{"compound": "zinc-blende boron nitride", "system": "Mg at the B position, -1 charge state, 1 × 10²⁰ defects per cm³, excluding phonon scattering by free carriers", "method": "r2SCAN + T-matrix and Boltzmann transport", "remark": "this method missed its lab check on dopants that give free carriers; the defect's scattering is probably a little low", "reduction of the lattice thermal conductivity at 300 K [%]": 53, "added thermal resistivity at 300 K [m K/kW]": 1.4}
{"compound": "disordered RuO2 layer on Ru(0001), with 3.8 OH per nm² (a model of ruthenium's native oxide)", "system": "reaction Hacac → acac* + H* (by O-H scission; Hacac = acetylacetone (enol)), 1.57 nm² cell", "method": "r2SCAN+rVV10", "remark": "one patch of a glass that a learned potential made", "H-O distance at the transition state (a bond that the reaction forms) [Å]": 1.23, "O-H distance at the transition state (a bond that the reaction breaks) [Å]": 1.22, "lower bound on the transition state's imaginary frequency [cm-1]": 1251}
{"compound": "amorphous SiO2 with a surface OH density of 4.1 nm⁻²", "system": "etch step (*O)2SiCl2 + HF(g) → (*O)SiCl2F + *OH (HF breaking the Si-O back bond; once the site has reacted with 1 HCl), reacting Si: initial d(Si-O) = 1.60, 1.61 Å, d(Si-Cl) = 2.02, 2.04 Å, 1.61 Å bond broken, 1.45 nm² supercell", "method": "r2SCAN+rVV10", "remark": "one patch of a glass that a learned potential made; one site of one small amorphous model; the surface is metastable, as it has a lower form; charges from the smooth valence density", "total Bader charge of the atoms that came from the gas (at the transition state) [e]": -0.08, "total Bader charge of the atoms that came from the gas (with the products adsorbed) [e]": -0.15}
{"compound": "cubic indium(III) oxide", "system": "O monovacancy, charge +1, spin 1/2, about C1 symmetry, nucleus: In with 6 O at 2.12 to 2.23 Å, 6.75 Å from the atom with the most spin", "method": "DD-PBE0 on HSE06 geometries", "remark": "probably depends on the cell's size", "quadrupole coupling eQVzz/h of ¹¹⁵In [MHz]": -110, "net spin on the atom (in its Voronoi cell) [electrons]": 0.007}
{"compound": "amorphous In-Ga-Zn oxide (In:Ga:Zn = 2:1:1)", "system": "O atom (neighbours In at 2.07 Å (which has 5 O), In at 2.11 Å (5 O), In at 2.18 Å (6 O)), defect-free, quenched sample 1", "method": "r2SCAN ΔSCF", "remark": "not checked against measurements; a learned potential made the glass", "core-level O 1s binding-energy shift (relative to its element's mean in the defect-free film) [eV]": -0.49}
{"compound": "isolated Nb⁰–Nb⁰ atom pair", "system": "lowest-energy electronic solution found, head-on encounter, energy as ECM", "method": "scalar-relativistic MP2", "remark": "not checked against measurements; far from CCSD(T), as second order isn't enough", "distance of closest approach (at 1 eV) [Å]": 1.554, "distance of closest approach (at 3 eV) [Å]": 1.526, "distance of closest approach (at 10 eV) [Å]": 1.450, "distance of closest approach (at 30 eV) [Å]": 1.318}
{"compound": "dissociative (e,2e) reaction of gas-phase HfI2 leading to neutral HfI and the I⁺ ion", "method": "PBE0-D3(BJ)//ωB97X-D3(BJ)", "remark": "not checked against measurements; includes a large, rough spin-orbit shift", "thermochemical threshold energy at 0 K [eV]": 14.23}
{"compound": "bare monoclinic HfO2(-111)", "system": "surface Hf atom (bonded to 6 O, and to Cl of the adsorbate; 1.4 Å below the adsorbate-free surface's top heavy atom; one of 4 alike) beside intact adsorbed ZrCl4, coverage 0.76 per nm²", "method": "HSE06 ΔSCF on r2SCAN+rVV10 geometries", "remark": "its lab check passed, but had no case like this; partly dissociated, with a bond stretched by over 18%; its calibration, in a metal, may not carry over; less sure for a transition metal in a compound", "core-level Hf 4f7/2 binding energy (from the vacuum level of the adsorbate-free surface, calibrated to one measured line) [eV]": 21.59}